Calculated properties

With r2SCAN+rVV10, we obtain for Ag3SnSe2S2 (C2) an Ag 4d PDOS per atom integrated over occupied states of 9.7, a barycentre of the filled part of the Ag 4d band referenced to the Fermi energy of -3.46 eV, a Sn 5s PDOS per atom integrated over occupied states of 1.2, a barycentre of the filled part of the Sn 5s band referenced to the Fermi energy of -8.37 eV, a Sn 5p PDOS per atom integrated over occupied states of 2.0 and a Se 4p PDOS per atom integrated over occupied states of 4.7.